First-principles data

formula, symmetry, case, method, mean radial shift ⟨Δr⟩ of the defect's first neighbours (negative if inward) [Å], largest displacement magnitude among host-lattice atoms [Å]
NbWIr2O8, Cmmm, "neutral Ir vacancy, 24-atom cell", GGA-PBEsol, 0.174, 0.248
ordered AlIn0.5Ga0.5O3, R3, "neutral antisite In on the Al sublattice (In_Al) (site 1 of 2), 40-atom simulation cell", r²SCAN, 0.163, 0.195
Os2CsO6, I41/amd, "neutral vacancy on the O sublattice (V_O), 36-atom simulation cell", GGA-PBEsol, 0.093, 0.211
ordered Hf0.25Zr0.75N, R-3m, "neutral vacancy on the Hf sublattice (V_Hf), 32-atom simulation cell", GGA-PBEsol, 0.108, 0.108
Sn4S7Se, R3m, "neutral S-on-Sn antisite (next to 6 S), 24-atom cell", GGA-PBE, -0.114, 0.128
ordered W0.5Mo0.5SeTe, P-6m2, "neutral vacancy on the W sublattice (V_W), 24-atom simulation cell", rev-vdW-DF2, 0.022, 0.080
MgAl2O4, Imma, "neutral Mg-on-Al antisite (4-fold site), 28-atom cell", GGA-PBEsol, 0.116, 0.124
potassium tungstate, C2/m, "neutral vacancy on the W sublattice (V_W), 28-atom simulation cell", r²SCAN, -0.599, 1.246
Cs5RbCl6, P-3m1, "neutral Cl vacancy (site 1 of 3), 36-atom cell", GGA-PBEsol, 0.048, 0.049
copper diphosphide, P21/c, "neutral vacancy on the Cu sublattice (V_Cu), 24-atom simulation cell", GGA-PBEsol, -0.032, 0.172
orthorhombic LaScO3, Pnma, "neutral Sc vacancy, 40-atom cell", GGA-PBEsol, 0.111, 0.220
ordered Cd0.5Mg0.5S, P3m1, "neutral vacancy on the Mg sublattice (V_Mg), 36-atom simulation cell", GGA-PBE, 0.085, 0.149
Ga2InAs3, Pm, "neutral antisite Ga on the As sublattice (Ga_As) (site 3 of 6), 24-atom simulation cell", r²SCAN, -0.004, 0.077
Al5Ga, C2/m, "neutral vacancy on the Al sublattice (V_Al) (site 3 of 3), 36-atom simulation cell", GGA-PBEsol, -0.047, 0.091
WMoS4, R3m, "neutral S vacancy (site 4 of 4), 24-atom cell", PBE+D3(BJ), -0.031, 0.042
GaAl2P2As, P3m1, "neutral As-on-Ga antisite, 24-atom cell", GGA-PBEsol, 0.117, 0.119
ordered Ge0.25Si0.75O2, C2, "neutral antisite Ge on the Si sublattice (Ge_Si) (site 2 of 2), 24-atom simulation cell", GGA-PBEsol, 0.115, 0.152
GeSiO4, C2221, "neutral O vacancy (site 1 of 2), 24-atom cell", r²SCAN, -0.285, 0.474
AlBN2, P-4m2, "neutral vacancy on the B sublattice (V_B), 64-atom simulation cell", GGA-PBEsol, 0.413, 0.419
Al2CaCGe, P3m1, "neutral vacancy on the Ca sublattice (V_Ca), 30-atom simulation cell", GGA-PBE, -0.102, 0.224
Ga2AlN3, P3m1, "neutral Ga vacancy (site 1 of 4), 48-atom cell", GGA-PBEsol, 0.189, 0.239
Cd2SbAuTe5, P3m1, "neutral antisite Te on the Sb sublattice (Te_Sb), 36-atom simulation cell", PBE+D3(BJ), 0.049, 0.201
ordered Mg0.5Zn0.5O, Pmn21, "neutral vacancy on the Zn sublattice (V_Zn), +0.8% biaxial strain in the (001) plane (hexagonal {0001}), 32-atom supercell", GGA-PBE, 0.239, 0.248
B2 SiRu, -, "neutral vacancy on the Si sublattice (V_Si), 32-atom simulation cell", GGA-PBEsol, 0.052, 0.083